{"compound": "the gas-phase reaction Li(EtCp) → Li + EtCp", "method": "PBE0-D3(BJ)", "remark": "not checked against measurements", "bond dissociation enthalpy at 298 K [kJ/mol]": 331.0, "reaction entropy at 298 K and 1 bar [J/(mol K)]": 136}
{"compound": "atomic C coadsorbed with 13.9 preadsorbed O atoms per nm² on Rh(111)", "system": "1.01 nm² cell", "method": "RPBE//rev-vdW-DF2", "remark": "the same calculation in rev-vdW-DF2 missed its lab check on clean surfaces; an adsorbed atom has sunk below the surface", "formation energy (against CH4(g) and H2(g)) [eV]": 2.56, "change in adsorption energy from the clean surface (positive if weaker) [eV]": 0.80}